Computed values

When Ar migration by the interstitial mechanism in Pd [Fm-3m] (at rest Ar takes a site of Pd and pushes that atom out) is calculated with RPBE on rescaled r2SCAN geometries (remark: not checked against measurements; run without spin, though r2SCAN would give the crystal moments; the small cell strains the interstitial, raising its energy; the small cell strains the saddle, raising its energy; a lower path may have been missed; reaching this path from the most stable site may cost more), the activation barrier for 3D migration neglecting zero-point vibrational energy is 0.36 eV and the ZPE-corrected 3D migration barrier (ZPE from r2SCAN) is 0.36 eV.

We ran RPBE ΔSCF on r2SCAN+rVV10 geometries on an N atom (in NH2; bonded to 2 H, and to 2 W of the surface) of the adsorbed product of the step NH3 → NH2* + H* (NH3 dissociates at a bond to H) on p(2×1)-O/W(110) (0.5 ML, threefold hollow) (adsorption density 0.88 nm⁻²) (remark: its lab check passed, but had no case like this; the product may have lower forms) and found that its N 1s core-level binding energy relative to E$_{F}$ (calibrated against one experimental peak) is 398.24 eV.

We ran LAK on r2SCAN geometries on an O atom (bonded to 2 In, 1 Ga and 1 Zn at 1.99 to 2.34 Å) in amorphous In-Ga-Zn oxide (In:Ga:Zn = 3:1:1) (defect-free, quenched sample 5) (remark: such values missed their lab check; a learned potential made the glass) and found that its C_Q (e²qQ/h) of ¹⁷O is -1.99 MHz.

When the reaction Si3H8(g) → SiH(SiH3)2* + H* (dissociative adsorption) at two neighbouring top atoms (bare Si and bare Si) on hydrogen-passivated silicon (111) surface outside the reaction site (1.15 nm² slab cell) is calculated with transition-state theory on r2SCAN+rVV10 (remark: this method missed its lab check on barriers; a lower path may exist), the log10 k (s⁻¹) for barrier crossing from the adsorbed state, 800 °C is 12.3 and the log10 k (s⁻¹) for barrier crossing from the adsorbed state, 1000 °C is 12.3.

We ran harmonic transition-state theory on r2SCAN+rVV10//rev-vdW-DF2 on the reaction Zn(C2H5)2* → Zn(C2H5)* + C2H5* on Ru(0001) precovered with 4.9 C2H5 per nm² (1.02 nm² cell) (remark: the same calculation in rev-vdW-DF2 missed its lab check on clean surfaces' barriers; an adsorbed state may be short-lived; the layer has a lower arrangement that the search missed; the search may have missed a lower arrangement of the layer; no saddle, as the path falls straight to the products; may be too fast, as any rise to the separated fragments isn't counted) and found that its 200 °C forward rate constant, log10(k/s⁻¹) is 11.3, its 300 °C forward rate constant, log10(k/s⁻¹) is 11.5 and its 400 °C forward rate constant, log10(k/s⁻¹) is 11.6.

We ran optB88-vdW//rev-vdW-DF2 on the reaction Ti(CH3)(NH2)Cp2* → Ti(NH2)Cp2* + CH3* on N/Ti-terminated TiN(100) (remark: this method puts whole depositions too far uphill) and found that its ΔE$_{rxn}$ (species adsorbed separately) is -0.60 eV.

When one impact of a neutral 50 eV Ar atom on fluorinated monoclinic HfO2(-111), with 18.3 F per nm², after adding 6.1 HF per nm² (along the normal, aimed 0.1 Å from the highest Hf atom, closest distance of the line 1.11 Å to F 1.6 Å above the top and 1.72 Å to F 1.2 Å above the top, with the slab at 0 K, depths taken from the host's highest atom, positive beneath, negative above) is calculated with r2SCAN molecular dynamics (remark: the total energy wasn't well conserved; one trajectory, not a mean), the kinetic energy of the substrate at t = 346.5 fs is 10.53 eV.

We ran r2SCAN+rVV10 on the reaction H* + H* → H2(g) (recombinative desorption) at two top atoms that face each other across a trough (Ga-H and As-H) on otherwise clean (110)-oriented GaAs surface (1.35 nm² slab cell) (remark: not checked against measurements) and found that its reaction energy including product desorption is -0.20 eV, its surface reaction energy excluding product desorption is -0.28 eV and its energy needed to release the adsorbed product into the gas phase is 0.08 eV.

We ran DFT-PBEsol on titanium disilicide [Cmcm] (C49 structure, axes a < c < b, uniaxial tension along [010], other stresses relaxed) (remark: not checked against measurements) and found that its ε$_{eng}$ at peak tensile stress is 25 %.

We ran HISS on a non-defective Si–O bond near the interface of HfO$_{2}$/SiO$_{2}$ on strained Si$_{0.75}$Ge$_{0.25}$(001) (lattice-matched to Si) (0.5 Å into the amorphous SiO2 from interface 1, the upper (001) face of Si0.75Ge0.25 against SiO2, total charge 0, reaction: Si-O + HCl → Si-Cl + H-O) (remark: one path at one site in one model; an end point may not be fully relaxed; not checked against measurements) and found that its forward activation energy is 0.73 eV, its back-reaction barrier, E$_{b}$,rev is 0.82 eV and its energy difference between final and initial states, E$_{f}$ − E$_{i}$ is -0.09 eV.

We ran r2SCAN on HSE06 geometries on the N$_{O}$–Zr$_{Si}$ complex in α-quartz silicon dioxide (charge +2, spin 1/2, about C1 symmetry, nucleus: Zr with 6 O at 1.87 to 2.89 Å and 1 N at 2.17 Å, part of the defect, 2.17 Å from the atom with the most spin) and found that its quadrupolar coupling constant of ⁹¹Zr is 25.1 MHz and its local spin population from Voronoi analysis is 0.004 electrons.

We ran r2SCAN-D4//rev-vdW-DF2 on gaseous HgI2 in the saturated vapor over solid HgI2 (layer lattice, sp. gr. I41/amd, primitive-cell Z = 8) (remark: the same calculation in rev-vdW-DF2 missed its lab check on differences between like compounds; melting and decomposition are ignored) and found that its y$_{i}$ at T$_{sat}$(1 Torr) is 1.

We ran LAK on r2SCAN geometries on an O atom (bonded to 1 In, 1 Ga and 1 Zn; 2.77 Å from the defect) at an O vacancy holding one H (charge +1; as H on metal; the missing O was bonded to 1 In, 1 Ga and 1 Zn; nearest metals In at 1.7 Å, Zn at 2.1 Å, Ga at 2.4 Å, In at 3.2 Å and In at 3.4 Å) in a-InGaZnO (In:Ga:Zn = 2:3:1) (remark: such values missed their lab check; a learned potential made the glass; includes a lasting rearrangement of the glass) and found that its C_Q (e²qQ/h) of ¹⁷O is 3.58 MHz.

We ran DFT-PBEsol on Mg_2 on ML 1T-SnS$_{2}$ (lowest-energy configuration found, surface reaction allowed) (remark: the same calculation in r2SCAN+rVV10 missed its lab check; it reacts with the surface, and a lower structure may well be missing) and found that its E$_{b}$/n relative to isolated adatoms (positive = attractive) is 0.13 eV, its energy per atom relative to the bulk metal is -0.68 eV and its average energy per atom needed to remove all atoms of the cluster from the surface to vacuum as free atoms is 2.40 eV.

When the Cl$_{O}$–F$_{O}$ complex in monoclinic zirconium dioxide (charge +1, spin 1/2, on the O site with 3 Zr at a mean 2.09 Å and the O site with 3 Zr at a mean 2.09 Å, about C1 symmetry, nucleus: Zr with 7 O at 2.05 to 2.26 Å, 3.23 Å from the atom with the most spin) is calculated with DFT-HSE06 (remark: hardly checked against measurements for such a metal; much of the isotropic part may be the PAW potential's error; the isotropic part is numerically unsure by about 3 MHz; the orbital term is left out, and may be large; the isotropic part lacks core polarization), the isotropic ⁹¹Zr HFCC is 4.72 MHz.

We ran HSE06 ΔSCF on r2SCAN+rVV10 geometries on an F atom (bonded to C; one of 7 alike) of intact adsorbed octafluorocyclobutane on bare anatase-phase TiO$_{2}$ (101) substrate (adsorption density 0.86 nm⁻²) (remark: not checked against measurements) and found that its F 1s core-electron binding energy shift (ΔCEBE) relative to F bound to C in an isolated C$_{4}$F$_{8}$ molecule is -0.46 eV.

We ran optB88-vdW//rev-vdW-DF2 on Al(C2H5)2Cp adsorbed on Al/Cu-terminated η2-CuAl(001) (axes b < c < a) (remark: the same calculation in rev-vdW-DF2 missed its lab check; an adsorbate's ring lies on the surface, and has nearly left its metal) and found that its formation energy (against Al(C2H5)2Cp(g)) is -1.75 eV and its formation energy relative to Al(s), CH$_{4}$(g) and H$_{2}$(g) is 6.66 eV.

We ran PBEsol on HSE06 geometries on the point defect Ti$_{La}$ in hexagonal lanthana [P$\bar{3}$m1] (q = 0, S = 1/2, approximate Cs symmetry) and found that its total lanthanum spin population is 0.10 electrons, its total oxygen spin population is 0.14 electrons and its total titanium spin population is 0.76 electrons.

We ran HSE06 ΔSCF on r2SCAN+rVV10 geometries on an N atom (in C6H18N3Zr; bonded to 2 C and Zr) of the adsorbed product of the step Zr(NMe2)4 → Zr(NMe2)3* + NMe2* on bare wurtzite ZnO(10-10) (coverage 0.75 per nm²) (remark: its lab check passed, but had no case like this; the product may have lower forms) and found that its N 1s binding energy (referenced to the vacuum level of the adsorbate-free surface, calibrated to one measured line) is 403.29 eV.

When the point defect I$_{S}$ in molybdenite (molybdenum disulphide) [P6$_{3}$/mmc] is calculated with DD-RSH-CAM (remark: a charge may not be stable; this method missed its lab check), the lowest stable charge state is -1 e.

When an O atom (bonded to 2 In, 1 Ga and 1 Zn; 3.90 Å from the defect) at interstitial H (charge -1; as H on metal; nearest metals Ga at 1.6 Å, In at 2.1 Å, In at 2.9 Å, Zn at 3.4 Å and Ga at 3.7 Å) in a-InGaZnO (In:Ga:Zn = 2:1:3) is calculated with DFT-r2SCAN (remark: such values missed their lab check; a learned potential made the glass; usually not the lowest form at this charge; includes a lasting rearrangement of the glass; the sign means little, as η is near 1), the C_Q (e²qQ/h) of ¹⁷O is -2.26 MHz and the η (EFG) is 0.99.

We ran DFT-r2SCAN on the C$_{i}$–V$_{Rh}$ complex in rhodium silicide [P2$_{1}$3] (in a hole beside the vacant site) and found that its relaxation volume in a 216-site supercell is 8.2 Å³, its nearest defect atom–Si distance is 1.77 angstrom, its C–vacancy-centre distance is 2.25 angstrom and its Bader charge on the C point-defect atom is -1.88 e.

When a C atom (bonded to 3 F and C; one of 2 alike) of intact adsorbed hexafluoroacetylacetone (enol) on bare AlN(10$\bar{1}$0) surface (adsorption density 1.08 nm⁻²) is calculated with HSE06 ΔSCF on r2SCAN+rVV10 geometries (remark: not checked against measurements; at best metastable, as a reacted form is lower; less sure, as electrons probably drifted into a level that the hole pulls down), the C 1s core-level shift relative to C bonded to 3 F and C in gas-phase Hhfac, averaged over 2 such atoms is -1.49 eV.

When substitutional N on an O site with added F near the amorphous HfO$_{2}$/amorphous In$_{2}$O$_{3}$ interface (distance from interface 1 into the amorphous In$_{2}$O$_{3}$: 0.6 Å) is calculated with TASK (remark: one site in one model; a metastable level in HSE06; the glass itself may hold the carrier; its depth differs with its charge; the same calculation in HSE06 missed its lab check), the -1/-2 trap level above the valence band edge of amorphous In$_{2}$O$_{3}$ is 1.78 eV.

When F on O's site in amorphous In-Ga-Zn oxide (In:Ga:Zn = 1:1:4) (at an O site originally bonded to Zn at 1.87 Å, Zn at 1.92 Å, Zn at 1.93 Å, In at 2.24 Å) is calculated with HISS (remark: a learned potential made the glass; not checked against measurements; one site in one model), the Fermi level, counted upwards from the conduction band minimum, at which the ion takes two electrons and parts into a neutral O vacancy and a distant ion (charge +1) is -0.09 eV.

When RuCp2 adsorbed on hydroxylated α-Al2O3(1-102), with 4.1 terminal OH and 4.1 bridging OH per nm² (non-dissociative adsorption, θ = 0.82 nm⁻²) is calculated with HSE06-D3//r2SCAN+rVV10 (remark: not checked against measurements), the adsorbate binding energy E$_{b}$ (more negative = stronger binding) is -0.90 eV.

We ran harmonic transition-state theory on rev-vdW-DF2 on the reaction Al(CH3CH(CH2)CH3)2* + NiCl2* → Al(CH3CH(CH2)CH3)2Cl* + NiCl* on Al-terminated Ni2Al3(10-11) (remark: this method missed its lab check on barriers; a lower path, on which other bonds change too, may exist) and found that its base-10 logarithm of the per-site forward rate constant in s⁻¹ at 200 °C and unit coverages is 2.7, its base-10 logarithm of the per-site forward rate constant in s⁻¹ at 300 °C and unit coverages is 4.5, its base-10 logarithm of the per-site forward rate constant in s⁻¹ at 400 °C and unit coverages is 5.8 and its log10 of the backward rate constant in site⁻¹ s⁻¹ at 300 °C and unit coverages is 4.0.

We ran ωB97X-D3(BJ) on the saddle point for the gas-phase B(CH$_{2}$CH$_{3}$)(CH$_{3}$)$_{2}$ + Zn(C$_{2}$H$_{5}$)$_{2}$ → B(CH$_{2}$CH$_{3}$)$_{2}$(CH$_{3}$) + Zn(C$_{2}$H$_{5}$)(CH$_{3}$) ligand-exchange reaction (singlet PES, step 2/2) and found that its Zn–C separation for the bond created by the reaction is 2.03 angstrom and its Zn-C MBO (bond formed on reaction) is 0.78.

When an ordered monolayer of the phosphonic acid C12H27O3P (R-PO(OH)2 → RPO3H* + ½ H2, R = dodecyl) on bare Re(0001) substrate (areal density 5.08 nm⁻², 1-molecule supercell) is calculated with optB88-vdW on rev-vdW-DF2 geometries (remark: this kind of calculation missed its lab check; such changes were mostly too negative; noisy by about 0.05 eV), the work function change upon coating is -2.68 eV.

We ran r2SCAN+rVV10 on a surface Ta atom (bonded to 5 N, and to 2 F and W of the adsorbate; level with the adsorbate-free surface's top heavy atom) beside intact adsorbed WF6 on bare cubic TaN(100), distorted (coverage 0.65 per nm²) (remark: the thin slab distorts; the surface is metastable, as it has a lower form; a lower magnetic state wasn't used; a bond of the surface opens) and found that its shortest Ta-N bond distance is 1.98 angstrom, its largest bond length d(Ta–N) is 2.73 angstrom, its closest Ta–F contact distance to the adsorbate is 2.08 angstrom, its longest Ta–F bond length to the adsorbate is 2.33 angstrom and its Ta(surface)-W(adsorbate) bond distance is 2.56 angstrom.

When the aqueous conversion of [Fe(NH2OH)2(H2O)4]²⁺ (octahedral, quintet, ligand bound by 1 O on N and 1 amine N, protonated at O on N and amine N) to [Fe(NH2OH)2(H2O)4]²⁺ (octahedral, quintet, ligand bound by 2 O on N, protonated at amine N ×2) (ligand, in any protonation state: hydroxylamine) is calculated with ωB97M-V/SMD//B3LYP-D4 with 12 explicit outer waters and a learned potential's vibrations (remark: not checked against measurements; unsure by about 10 kJ/mol), the standard free energy change ΔG° at 25 °C is 7.0 kJ/mol.

We ran PBEsol on HSE06 geometries on the Be$_{Ga}$–Mn$_{Ga}$ complex in wurtzite gallium(III) nitride (charge state +1, S = 1, approximately Cs symmetry) and found that its total beryllium spin population is 0.01 electrons, its total gallium spin population is 0.12 electrons, its total manganese spin population is 1.76 electrons and its total nitrogen spin population is 0.11 electrons.